Calculated properties

* NiTaO4 (nickel tantalum oxide) (I41md), neutral interstitial hydrogen (H_i), 36-atom simulation cell: HISS (remark: doubtful: the run may have ended in a false, metastable or unconverged electronic or spin state) computed gap between filled and empty levels 0.000 eV